Computed values

| Compound | Symmetry | Functional | Result |
|---|---|---|---|
| Ca₄Bi₃Sb | No. 221 | DFT (r2SCAN) | net magnetic moment 0.00 μB/atom |
| CsRbBr6 | P21 | hybrid DFT (HSE06) | calculated least direct gap 2.89 eV |
| InGa₃O₆ | No. 8 | r2SCAN, of the electrons alone | birefringence 0.041; refractive index 1.962 |
| SnH₂B₂O₅ | No. 8 | r2SCAN+rVV10 | volume 9.4 Å³/atom |
| MoCoP₂ | No. 194 | DFT (r2SCAN) | plasma energy in r2SCAN 4.44 eV; resistivity at 300 K of a square wire 8 nm wide in r2SCAN 31.2 μΩ cm; phonon-limited resistivity at 77 K by Ziman's formula in r2SCAN 3.46 μΩ cm; rise of the phonon-limited resistivity with temperature at 300 K in r2SCAN 0.39 % per K; Drude lifetime of the electrons at 300 K 9.1 fs; ratio of the highest to the lowest resistivity by direction in r2SCAN 1.36 |
| NaZr₂N₃ | No. 164 | DFT (r2SCAN) | formation energy -1.60 eV/atom |
| NaBa₃SbO₆ | No. 167 | DFT (r2SCAN) | formation energy -2.52 eV/atom |
| SrCuAs | P63/mmc | r2SCAN+rVV10 | volume 22.0 Å³/atom |
| BiPaO₄ | No. 59 | BEEF-vdW | density 9.82 g/cm³ |
| Ca₃Y(BO₃)₃ | No. 38 | DFT (r2SCAN) | density 3.29 g/cm³; energy above competing phases 44 meV/atom; cohesive energy 6.58 eV/atom |
| LaPtIn | No. 189 | linear response in PBEsol | electron-phonon coupling λ 0.47 |
| LaSi₃N₅ | No. 19 | DFT (r2SCAN) | density 4.56 g/cm³; energy above competing phases -12 meV/atom; cohesive energy 6.13 eV/atom |
| Sc₂Mo₃Ge₄ | No. 62 | DFT (r2SCAN) | net magnetic moment 0.00 μB/atom |
| Sr₂NiCu | No. 194 | r2SCAN with the coupling to phonons | Sommerfeld coefficient γ in r2SCAN 8.29 mJ/(mol K²) |
| IrIBr₂ | No. 12 | r2SCAN+rVV10 | density-of-states mass of the electrons 4.49 mₑ; electron mass in the lightest direction 1.06 mₑ; electron mass in the heaviest direction 2.27 mₑ; electrons' distance to the next band at their edge 0.36 eV; density-of-states mass of the holes 1.24 mₑ; hole mass in the lightest direction 0.82 mₑ |
| ReB₂C | No. 12 | DFT (r2SCAN) | volume 9.1 Å³/atom |